CoCp2 adsorbed on bare Ta(110) (coverage 0.81 per nm², intact) was studied in r²SCAN+rVV10 (remark: partly dissociated, with a bond stretched by over 18%; at best metastable, as a reacted form is lower in r2SCAN+rVV10), where its shortest bond from adsorbate Co to surface Ta equals 2.37 Å, its shortest bond from adsorbate C to surface Ta equals 2.12 Å, its shortest bond from adsorbate H to surface Ta equals 2.19 Å, its largest change in Co-C bond length on adsorption equals 2.550 Å, its largest change in C-C bond length on adsorption equals 0.147 Å and its largest change in C-H bond length on adsorption equals 0.043 Å.